Y$_2$TiAl (space group P3, trigonal) was studied in DFT-r2SCAN (remark: the magnetic order is undecided), where its magnetic moment per atom equals 0.17 μB/atom.

Cd$_3$Sn (space group Pm-3m, cubic) was studied in DFT-r2SCAN, where its magnetic moment per atom equals 0.00 μB/atom.

K2TeSe2 (space group Cmc21) was studied in r²SCAN+rVV10, where its magnetic moment per atom equals 0.00 μB/atom.

CuTaWO$_7$ (space group P2$_1$/c, monoclinic) was studied in r²SCAN+rVV10, where its magnetic moment per atom equals 0.00 μB/atom.

YAl2ThO5N (space group Pmc21) was studied in DFT-r2SCAN, where its magnetic moment per atom equals 0.00 μB/atom.

Within r²SCAN+U, MnNbO3 (space group P-1) is found to have a magnetic moment per atom of 0.00 μB/atom.

CaCuCoF$_7$ (space group C2/c, monoclinic) was studied in DFT-HSE06, where its magnetic moment per atom equals 0.00 μB/atom.

Within DFT-r2SCAN, Ti$_5$Si$_2$O (space group C2/c, monoclinic) is found to have a magnetic moment per atom of 0.00 μB/atom.

Within r²SCAN+rVV10, SiS$_2$ (space group Fd-3m, cubic) is found to have a magnetic moment per atom of 0.00 μB/atom.

Within BEEF-vdW, V3Mn4Ga (space group Im-3m) is found to have a magnetic moment per atom of 0.26 μB/atom.

GaSnO$_3$ (space group R-3, rhombohedral) was studied in DFT-r2SCAN, where its magnetic moment per atom equals 0.00 μB/atom.

Hf2Mn3Co (space group P63/mmc) was studied in DFT-r2SCAN (remark: the magnetic order is undecided), where its magnetic moment per atom equals 1.37 μB/atom.

Within DFT-r2SCAN, ordered K$_{0.5}$Li$_{1.5}$TiF$_6$ (space group R-3c, rhombohedral) is found to have a magnetic moment per atom of 0.00 μB/atom.

Within DFT-r2SCAN, Sc$_2$GaO$_4$ (space group P2$_1$/c, monoclinic) is found to have a magnetic moment per atom of 0.00 μB/atom.

Within DFT-r2SCAN, Ca3C3Se (space group P-6m2) is found to have a magnetic moment per atom of 0.00 μB/atom.

HgAlSiSb$_3$ (space group P4/nmm, tetragonal) was studied in r²SCAN+rVV10, where its magnetic moment per atom equals 0.00 μB/atom.

Li$_4$O (space group Pmmn, orthorhombic) was studied in DFT-r2SCAN (remark: the magnetic order is undecided), where its magnetic moment per atom equals 0.01 μB/atom.

Within DFT-r2SCAN, SrRu$_2$As$_2$ (space group I4/mmm, tetragonal) is found to have a magnetic moment per atom of 0.00 μB/atom.

Within DFT-r2SCAN, Lu$_4$O$_5$ (space group P-1, triclinic) (remark: the magnetic order is undecided) is found to have a magnetic moment per atom of 0.03 μB/atom.

Ga$_2$ZrO$_5$ (space group Pbam, orthorhombic) was studied in DFT-r2SCAN, where its magnetic moment per atom equals 0.00 μB/atom.

Within DFT-r2SCAN, MgHf$_3$Mo (space group P2$_1$3, cubic) is found to have a magnetic moment per atom of 0.00 μB/atom.

Within DFT-r2SCAN, In$_2$IrO$_5$ (space group C2/c, monoclinic) is found to have a magnetic moment per atom of 0.00 μB/atom.

ScGe$_3$N$_5$ (space group Pnma, orthorhombic) was studied in DFT-r2SCAN, where its magnetic moment per atom equals 0.00 μB/atom.

Within r²SCAN+rVV10, In$_2$VAsSe$_6$ (space group P-1, triclinic) (remark: the magnetic order is undecided) is found to have a magnetic moment per atom of 0.20 μB/atom.